## Cu2CdSiTeSe3 [Cm], electrons
HSE06+SOC results
Seebeck coefficient at 300 K (doping 1e+18 per cm³): -242 μV/K
Seebeck coefficient at 300 K (doping 1e+19 per cm³): -91 μV/K
Seebeck coefficient at 300 K (doping 1e+20 per cm³): -42 μV/K

## C4H12N12Na2O6 [C2/m], holes
HSE06+SOC results
Seebeck coefficient at 300 K (doping 1e+18 per cm³): 698 μV/K
Seebeck coefficient at 300 K (doping 1e+19 per cm³): 500 μV/K
Seebeck coefficient at 300 K (doping 1e+20 per cm³): 300 μV/K
Seebeck coefficient at 300 K (doping 1e+21 per cm³): 93 μV/K

## SrTi₂O₅ [C2, monoclinic], n-type carriers
r2SCAN+SOC results
Seebeck coefficient at 300 K (doping 1e+18 per cm³): -516 μV/K
Seebeck coefficient at 300 K (doping 1e+19 per cm³): -320 μV/K
Seebeck coefficient at 300 K (doping 1e+20 per cm³): -142 μV/K
Seebeck coefficient at 300 K (doping 1e+21 per cm³): -38 μV/K

## Bi2Se2S [R-3m], holes
r2SCAN+SOC results
remark: The undoped crystal's own electrons and holes change the coefficient by 10 μV/K or more up to 10¹⁸ per cm³ at 300 K, up to 10¹⁹ at 600 K and up to 10²⁰ at 900 K, and the second set's often at heavier doping and lower temperature too. Those values, of which some even have their sign reversed, hang on the gap, and on giving electrons and holes the same relaxation time. r2SCAN usually makes a gap too narrow. HSE06 gives these bands a gap of 0.13 eV
Seebeck coefficient at 300 K (doping 1e+18 per cm³): 121 μV/K
Seebeck coefficient at 300 K (doping 1e+19 per cm³): 148 μV/K
Seebeck coefficient at 300 K (doping 1e+20 per cm³): 114 μV/K
Seebeck coefficient at 300 K (doping 1e+21 per cm³): 47 μV/K

## BaLaAgTe₂S [Cmcm, orthorhombic], n-type carriers
r2SCAN+SOC results
Seebeck coefficient at 300 K (doping 1e+18 per cm³): -425 μV/K
Seebeck coefficient at 300 K (doping 1e+19 per cm³): -233 μV/K
Seebeck coefficient at 300 K (doping 1e+20 per cm³): -81 μV/K
Seebeck coefficient at 300 K (doping 1e+21 per cm³): -22 μV/K

## YInWO₆ [P4₂nm, tetragonal], n-type carriers
r2SCAN+SOC results
Seebeck coefficient at 300 K (doping 1e+18 per cm³): -666 μV/K
Seebeck coefficient at 300 K (doping 1e+19 per cm³): -468 μV/K
Seebeck coefficient at 300 K (doping 1e+20 per cm³): -272 μV/K
Seebeck coefficient at 300 K (doping 1e+21 per cm³): -94 μV/K

## MgHg2Te3 [Cc], holes
r2SCAN+SOC results
remark: The undoped crystal's own electrons and holes change the coefficient by 10 μV/K or more up to 10¹⁸ per cm³ at 600 K and up to 10¹⁹ at 900 K, and the second set's often at heavier doping and lower temperature too. Those values, of which some even have their sign reversed, hang on the gap, and on giving electrons and holes the same relaxation time. r2SCAN usually makes a gap too narrow. HSE06 gives these bands a gap of 0.77 eV
Seebeck coefficient at 300 K (doping 1e+18 per cm³): 470 μV/K
Seebeck coefficient at 300 K (doping 1e+19 per cm³): 276 μV/K
Seebeck coefficient at 300 K (doping 1e+20 per cm³): 110 μV/K
Seebeck coefficient at 300 K (doping 1e+21 per cm³): 31 μV/K

## Cu2MoTe4 [I-42m], electrons
r2SCAN+SOC results
remark: The undoped crystal's own electrons and holes change the coefficient by 10 μV/K or more up to 10¹⁹ per cm³ at 600 K and up to 10²⁰ at 900 K, and the second set's often at heavier doping and lower temperature too. Those values, of which some even have their sign reversed, hang on the gap, and on giving electrons and holes the same relaxation time. r2SCAN usually makes a gap too narrow. HSE06 gives these bands a gap of 0.71 eV
Seebeck coefficient at 300 K (doping 1e+18 per cm³): -591 μV/K
Seebeck coefficient at 300 K (doping 1e+19 per cm³): -395 μV/K
Seebeck coefficient at 300 K (doping 1e+20 per cm³): -212 μV/K
Seebeck coefficient at 300 K (doping 1e+21 per cm³): -81 μV/K

## Al(SO4)(OH) [C2/c], holes
r2SCAN+SOC results
Seebeck coefficient at 300 K (doping 1e+18 per cm³): 716 μV/K
Seebeck coefficient at 300 K (doping 1e+19 per cm³): 518 μV/K
Seebeck coefficient at 300 K (doping 1e+20 per cm³): 321 μV/K
Seebeck coefficient at 300 K (doping 1e+21 per cm³): 136 μV/K

## CaIrO3-type sodium magnesium trifluoride, hole-type charge carriers
HSE06+SOC results
Seebeck coefficient at 300 K (doping 1e+18 per cm³): 760 μV/K
Seebeck coefficient at 300 K (doping 1e+19 per cm³): 563 μV/K
Seebeck coefficient at 300 K (doping 1e+20 per cm³): 371 μV/K
Seebeck coefficient at 300 K (doping 1e+21 per cm³): 214 μV/K

## β-mercury(II) chromate, hole-type charge carriers
r2SCAN+SOC results
Seebeck coefficient at 300 K (doping 1e+18 per cm³): 581 μV/K
Seebeck coefficient at 300 K (doping 1e+19 per cm³): 385 μV/K
Seebeck coefficient at 300 K (doping 1e+20 per cm³): 211 μV/K
Seebeck coefficient at 300 K (doping 1e+21 per cm³): 110 μV/K

## potassium diuranate [P2₁/c, monoclinic], n-type carriers
HSE06+SOC results
Seebeck coefficient at 300 K (doping 1e+18 per cm³): -605 μV/K
Seebeck coefficient at 300 K (doping 1e+19 per cm³): -407 μV/K
Seebeck coefficient at 300 K (doping 1e+20 per cm³): -209 μV/K
Seebeck coefficient at 300 K (doping 1e+21 per cm³): -65 μV/K

## MgZnSi₂P₄ [I-4, tetragonal], n-type carriers
HSE06+SOC results
Seebeck coefficient at 300 K (doping 1e+18 per cm³): -358 μV/K
Seebeck coefficient at 300 K (doping 1e+19 per cm³): -172 μV/K
Seebeck coefficient at 300 K (doping 1e+20 per cm³): -63 μV/K

## Cu₂CdGeTe₂Se₂ [C2, monoclinic], n-type carriers
HSE06+SOC results
Seebeck coefficient at 300 K (doping 1e+18 per cm³): -212 μV/K
Seebeck coefficient at 300 K (doping 1e+19 per cm³): -100 μV/K
Seebeck coefficient at 300 K (doping 1e+20 per cm³): -59 μV/K

## MgAu₂O₄ [I4₁/a, tetragonal], hole-type charge carriers
r2SCAN+SOC results
Seebeck coefficient at 300 K (doping 1e+18 per cm³): 646 μV/K
Seebeck coefficient at 300 K (doping 1e+19 per cm³): 451 μV/K
Seebeck coefficient at 300 K (doping 1e+20 per cm³): 283 μV/K
Seebeck coefficient at 300 K (doping 1e+21 per cm³): 153 μV/K

## Sr₃CaTi₄O₁₂ [C2, monoclinic], hole-type charge carriers
r2SCAN+SOC results
Seebeck coefficient at 300 K (doping 1e+18 per cm³): 733 μV/K
Seebeck coefficient at 300 K (doping 1e+19 per cm³): 535 μV/K
Seebeck coefficient at 300 K (doping 1e+20 per cm³): 339 μV/K
Seebeck coefficient at 300 K (doping 1e+21 per cm³): 155 μV/K